Calculated properties

r²SCAN run on Σ5 (001) twist grain boundary in rock-salt ZrN finished: minimum N-N distance = 2.89 Å, minimum N-Zr distance = 2.09 Å, minimum Zr-Zr distance = 3.00 Å
PBE0-D3(BJ)//ωB97X-D3(BJ) run on gaseous BEt2, name: diethylboron finished: adiabatic ionization potential = 5.92 eV
r2SCAN+rVV10 run on hydroxylated monoclinic HfO₂(-111) slab carrying 2.3 bridging and 2.3 terminal OH groups per square nanometer, gain peak (mostly the C-O stretch of CO bonded to Mo; the lower in wavenumber of 2 such) in the infrared difference spectrum (after less before, reacting groups only, field normal to the surface, 20 cm-1 line width) of the step Mo(CO)6 → Mo(CO)5* + CO, 1.3 nm² cell (remark: such values missed their lab check in r2SCAN+rVV10; the product may have lower forms) finished: harmonic wavenumber = 2034 cm^-1
a collision-limit estimate on PBE0-D3(BJ) run on the gas-phase reaction SeMeF → SeMe + F (remark: not checked against measurements) finished: upper-limit estimate of log10(k_∞ / s⁻¹) at T = 200 °C = -20.0, upper-limit estimate of log10(k_∞ / s⁻¹) at T = 300 °C = -13.7, upper-limit estimate of log10(k_∞ / s⁻¹) at T = 400 °C = -9.3
PBE0-D3(BJ) run on gas-phase reaction V(NtBu)(NEt2)3 → V(NtBu)(NEt2)2 + NEt2 finished: initial-state V-N bond length for the ligand that is lost = 1.875 Å, total Wiberg-Mayer bond index to the leaving ligand = 0.85, reciprocal of the compliance constant of the bond that breaks = 304 N/m, net charge on the dissociating ligand in the undissociated reactant from Bader analysis = -0.49 e, electronic bond dissociation energy without fragment relaxation = 339 kJ mol⁻¹
transition-state theory on r2SCAN+rVV10 run on bare (0001) face of ruthenium, reaction HfCp2Cl2 → C10H9Cl2Hf* + H* (by C-H scission; HfCp2Cl2 = dichlorobis(cyclopentadienyl)hafnium) at a full inhibitor layer of acetic acid (bound by AcOH → C2H3O2* + ½ H2; 7.6 per nm²), 1.57 nm² cell, gas at 10 Pa (remark: not checked against measurements; a surface atom is drawn up, over an unknown barrier; from a constrained structure, not a true saddle; with estimated vibrations) finished: log10(A / s⁻¹) for the reaction from the adsorbed state at 250 °C = 12.2, decadic logarithm of the rate coefficient in s⁻¹ for reaction out of the adsorbed state at 250 °C = -44.3
HSE run on triclinic hafnium zirconium oxide (HfZrO₄) (space group P-1), iron interstitial (Feᵢ), an ordered alloy finished: Fe–O nearest-neighbour bond length for charge +4 = 1.77 Å, Fe–O nearest-neighbour bond length for charge +3 = 1.81 Å, Fe–O nearest-neighbour bond length for charge +2 = 1.94 Å, Fe–O nearest-neighbour bond length for charge +1 = 1.99 Å, Fe–O nearest-neighbour bond length for charge 0 = 1.97 Å, Fe–O nearest-neighbour bond length for charge -1 = 1.94 Å
scalar-relativistic r2SCAN run on isolated Cr⁰–Os⁰ atom pair, lowest electronic state found, the interaction energy over the bare nuclei's repulsion (remark: not checked against measurements) finished: V(r)/[Z₁Z₂e²/(4πε₀r)] at a separation of 0.7 Å = 0.0183, V(r)/[Z₁Z₂e²/(4πε₀r)] at a separation of 0.8 Å = 0.0117, V(r)/[Z₁Z₂e²/(4πε₀r)] at a separation of 0.9 Å = 0.00755
r2SCAN+rVV10 + transition-state theory with a kT/h prefactor run on near-interface oxygen vacancy in a-HfO₂/a-In₂O₃, 0.7 Å into the amorphous HfO2 from interface 2, total charge 0, reaction: the O vacancy + H2 → 2 H on its cations (remark: one path at one site in one model; the H2 is bound to the site; more than one step, with one saddle converged; not checked against measurements) finished: zero-point-corrected log10 of the reverse reaction rate in s⁻¹ at 125 °C = 1.9, zero-point-corrected log10 of the reverse reaction rate in s⁻¹ at 400 °C = 6.6
PBE0-D3(BJ)//ωB97X-D3(BJ) run on gas-phase dissociation RhCp(CO)(PF3) → Rh(CO)(PF3) + Cp (remark: not checked against measurements) finished: bond cleavage energy at 0 K = 3.74 eV
ωB97M-V//ωB97X-D3(BJ) run on gas-phase reaction MoOCl4 + SiCl(OSiH3)3 → Mo(OSi(OSiH3)3)Cl5, second reactant: a molecular model of a chloride; surface modeled: silica (remark: not checked against measurements) finished: ΔH_rxn at 298 K = 39.1 kJ mol⁻¹, Gibbs free energy change for the reaction at 100 °C and 1 bar = 117.3 kJ mol⁻¹, Gibbs free energy change for the reaction at 200 °C and 1 bar = 138.4 kJ mol⁻¹, Gibbs free energy change for the reaction at 300 °C and 1 bar = 159.2 kJ mol⁻¹, Gibbs free energy change for the reaction at 400 °C and 1 bar = 179.8 kJ mol⁻¹
DD-RSH-CAM run on 2H-MoTe₂, substitutional boron impurity at the tellurium site (BTe) finished: PL FWHM (300 K, electron capture, initial charge 0) = 0.21 eV
HSE run on ZrO₂ (Pca2₁) doped with Ti at 6.25% of the cation sublattice, stress-free, one quasi-random Zr30Ti2O64 cell (remark: not checked against measurements) finished: arithmetic mean of the Voigt and Reuss bulk moduli = 178 GPa, Hill average of the shear modulus, μ_H = 100 GPa
r²SCAN run on In-Ga-Zn oxide (amorphous, 3:1:1 metal atomic ratio), O atom (bonded to 3 In and 1 Ga; 2.52 Å from the defect) at interstitial H (charge +1; as a hydroxyl; nearest metals In at 2.5 Å, Ga at 2.6 Å, In at 2.7 Å, In at 2.7 Å and In at 2.8 Å) (remark: not checked against measurements; a learned potential made the glass; without the cell's charged background, about 0.2 eV higher per unit of positive charge; with the core hole its sign may differ) finished: initial-state O 1s core-level shift (CLS) from the mean O binding energy in the defect-free film = 0.47 eV, initial-state contribution to the O 1s binding energy shift, referenced to the same atom with no defect present = 0.13 eV
rev-vdW-DF2 run on bare W(110), ordered monolayer of the phosphonic acid C10H6F17O3P (R-PO(OH)2 → RPO3* + H2, R = 1H,1H,2H,2H-perfluorodecyl), 3.54 molecules per nm², 1 per cell (remark: this kind of calculation missed its lab check; such tilts were far too large) finished: θ_tilt of the chains (vs surface normal) = 31 °
r²SCAN run on interstitial H near the interface of amorphous Al2O3 on amorphous SiO2, 0.3 Å into the amorphous SiO2 from interface 2, bonded to 1 O at charge +1, bonded to 1 Al at charge -1 (remark: one site in one model; a metastable level in HSE06; the H stays a proton, with its electrons on the stack's own atoms; the same calculation in HSE06 missed its lab check) finished: +1/0 CTL referenced to the VBM of amorphous Al₂O₃ = 4.28 eV, 0/-1 CTL referenced to the VBM of amorphous Al₂O₃ = 1.78 eV